Task: estimate the HSE06 on r2SCAN geometries result for a Zn atom (bonded to 4 O; 1.80 Å from the defect) at an O vacancy (charge +2; the missing O was bonded to 1 Ga and 3 Zn; nearest metals Zn at 1.8 Å, Zn at 2.1 Å, Zn at 2.3 Å, Ga at 2.5 Å and Zn at 3.2 Å) in amorphous Ga-Zn mixed oxide with a molar Ga-to-Zn ratio of 1:5 (remark: such values missed their lab check; a learned potential made the glass).
Answer: ⁶⁷Zn NQCC (C_Q) 19.4 MHz

Q: What does r²SCAN give for a Zn atom (bonded to 4 O; 3.25 Å from the defect) at an O vacancy (charge 0; the missing O was bonded to 2 In and 2 Zn; nearest metals Zn at 1.7 Å, In at 2.1 Å, In at 2.1 Å, Zn at 2.7 Å and Zn at 3.3 Å) in amorphous In-Zn mixed oxide with a molar In-to-Zn ratio of 1:2 (remark: such values missed their lab check; a learned potential made the glass; it may ionize in a larger cell)?
A: The ⁶⁷Zn NQCC (C_Q) is 24.5 MHz and the EFG asymmetry parameter η is 0.14.